{"formula": "cobalt monogermanide", "sg": "Pm3̄m", "case": "(110) surface plane, film 12.2 angstroms in thickness", "xc": "GGA-PBEsol", "net magnetization [Bohr magnetons per atom]": 0.29}
{"formula": "hcp nickel", "sg": "P6₃/mmc", "case": "(112̄0) surface plane, film 7.5 angstroms in thickness", "xc": "GGA-PBEsol", "net magnetization [Bohr magnetons per atom]": 0.71}
{"formula": "Fe2CoNi", "sg": "Cm", "case": "(010) surface, 7.5 Å film", "xc": "DFT-LDA", "net magnetization [Bohr magnetons per atom]": 1.94}
{"formula": "NaLiCuW₂O₈", "sg": "P1", "xc": "r²SCAN", "net magnetization [Bohr magnetons per atom]": 0.08}